Calculated properties

[BEEF-vdW] Ta3Ru4Cu [Pmmm, no. 47], neutral Cu vacancy, pure-element reservoirs, 32-atom supercell (remark: doubtful: it includes the strain energy of another functional's geometry): ΔE_f = 1.61 eV
[vdW-DF] Ni10PbSiAs2 [I4/mmm, no. 139] (remark: doubtful: it includes the strain energy of another functional's geometry): ΔH_f = 0.03 eV atom⁻¹